First-principles data

## BiSb3I2 [C2/m]
r2SCAN+rVV10 results
modulus of elasticity in shear: 13 GPa
Young's modulus of elasticity: 31 GPa

## ScHSe [P-6m2], temperature: 300, grain: 20, mass of: Sc, mass: 79.0
Boltzmann equation in the hybrid HSE06, with Sc's mass set to 79 results
relative coherence contribution to the lattice thermal conductivity at 300 K (BTE, HSE06, mass of one element modified): 0.14 %
4ph share of the total scattering rate of heat-carrying phonons at 300 K (HSE06 phonon BTE, mass substitution on one element): 13.6 %
MFP above which phonons carry half of the heat at 300 K (HSE06 Boltzmann transport, mass of one element altered): 46.5 nm
κ_lat(300 K) along the a axis from the BTE with HSE06 force constants and mass substitution on one element: 24.05 W m⁻¹ K⁻¹
HSE06 phonon thermal conductivity in the b direction at 300 K from Boltzmann transport theory with one element's mass artificially altered: 24.05 W m⁻¹ K⁻¹
κph parallel to c at 300 K from the Peierls–Boltzmann equation at the HSE06 level, with one element assigned a different mass: 32.79 W m⁻¹ K⁻¹